DFT results

r²SCAN predicts that hexagonal Ca₃PtIn₃Sn₂ [P-62m] (remark: metallic, and in good metals electrons carry most of the heat) has a bulk over shear modulus of 1.54, a longitudinal sound speed of 4.06 km/s, a transverse sound speed of 2.39 km/s, a mean sound speed of 2.65 km/s, a Debye temperature of 270 K and a minimum lattice thermal conductivity of 0.57 W/(m K).